formula, space group, system, functional, remark, result
Pt5Cu3, "Cmmm, no. 65", -, HSE06, -, bulk modulus K 215 GPa
CuGeAsSe, "R3m, no. 160", -, HSE06, doubtful: it includes the strain energy of another functional's geometry, E_form -0.2 eV atom⁻¹
BaMgIn3, I-4m2, "+1.5% uniaxial strain along [100], other dimensions held", BEEF-vdW, -, average DOS within approximately ±0.2 eV of the Fermi level 0.355 states/eV per atom; energy relative to the unstrained structure 1.139 meV/atom; stress along the uniaxial loading direction (positive for tension) 0.798 GPa
ZrIrAs, "P4_2/mmc, no. 131", -, optB88-vdW, doubtful: it includes the strain energy of another functional's geometry, relative energy E_rel (reference: F-43m ordering) 338.1 meV/atom